Calculated properties

* hexagonal Co4 Sc1 Si1 (No. 187), ε<sub>biax</sub> = -2.4% in the (0001) plane: PBEsol magnetic moment 0.6 μB/atom
* MnGa2O4 (Fd-3m), +3% uniaxial strain along [110], other dimensions held: PBEsol magnetic moment 0.0 μB/atom